Calculated properties

Calculations on the (100) facet of ordered InP0.2As0.8 (I-4m2, #119) (film thickness 8.7 Å) with DFT (PBE) yield an electron affinity (EA) of 4.1 eV.

With HSE06@PBE, we obtain for the (010) facet of InGaS3 (Cm, #8) (film thickness 3.8 Å) an electron affinity (EA) of 3.6 eV.

With r2SCAN meta-GGA, we obtain for a free-standing 2D crystal of Ga6Te3Se2S (remark: doubtful) an electron affinity (EA) of 4.1 eV.

With r2SCAN meta-GGA, we obtain for the (11-20) facet of ordered Mg0.75Zn0.25O (R-3m, #166) (film thickness 6.0 Å) an electron affinity (EA) of 2.9 eV.

With r2SCAN meta-GGA, we obtain for the (110) facet of SiSe2 (I-42d, #122) (film thickness 12.1 Å) an electron affinity (EA) of 4.2 eV.

With HSE06 hybrid DFT, we obtain for the (11-20) facet of Zr2IrAuSn2 (R3m, #160) (film thickness 4.5 Å) (remark: doubtful: the step to a band edge, which was taken from another method's bands, may not hold here) an electron affinity (EA) of 3.7 eV.

Calculations on a sheet of Sn3ZnO4 (Pmm2) (2 layers) with PBE0@PBE (remark: doubtful) yield an electron affinity (EA) of 2.3 eV.

Calculations on the (010) facet of SrSnS2 (P2_1/c, #14) (film thickness 17.5 Å) with rev-vdW-DF2 yield an electron affinity (EA) of 2.5 eV.